First-principles data

At the LDA level, Zr$_{3}$Ta$_{3}$NiGe$_{2}$ (P$\bar{6}$2m) (remark: doubtful: it includes the strain energy of another functional's geometry) shows an energy of mixing from Zr6NiGe2 and Ta6NiGe2 in the P-62m structure of 103.3 meV/atom.